Computed values

| compound | symmetry | case | functional | total magnetic moment per cell [Bohr magnetons] | largest atomic spin magnetic moment [Bohr magnetons] |
|---|---|---|---|---|---|
| triclinic hafnium titanium vanadium oxide (Hf2TiVO8) | P1, #1 | neutral O-site vacancy (v_O) (next to 2 Hf and 1 V), supercell of 36 atoms | PBE+U | 3 | 1.491 |